## disordered RuO2 layer on Ru(0001), with 3.8 OH per nm² (a model of ruthenium's native oxide), tetrakis(dimethylamido)hafnium adsorbed on a full inhibitor layer of aniline (bound by aniline + OH* → C6H6N* + H2O; 3.8 per nm²), less one molecule per cell,, 1.57 nm² cell, gas at 10 Pa
transition-state theory on optB88-vdW//r²SCAN+rVV10 results
remark: not checked against measurements; its electronic state is in doubt; one patch of a glass that a learned potential made; with estimated vibrations
log10(equilibrium coverage) of the molecularly adsorbed species at 250 °C, as a fraction of sites and with reactions neglected: -3.8